Calculated properties

At the LDA level, the (101) surface of CuO (space group P42/mmc, tetragonal) (7.6 Å film) (remark: doubtful: it includes the strain energy of another functional's geometry) shows a surface energy per unit area of 0.95 J/m².
According to PET-OMAD-S+D3(BJ) (machine-learned potential), the (10-10) surface of wurtzite ZnS (space group P63mc) (13.1 Å film) has a surface energy per unit area of 0.74 J/m².
At the GGA-PBE level, the (001) surface of rock-salt TaC (6.7 Å film) shows a surface energy per unit area of 1.55 J/m². Measurements on TaC (phase not stated) find a mean surface energy of 1.29 J/m² (1373 K).
At the GGA-PBEsol level, the (11-20) surface of SrCu2Ga (space group R-3m, rhombohedral) (4.2 Å film) shows a surface energy per unit area of 1.02 J/m².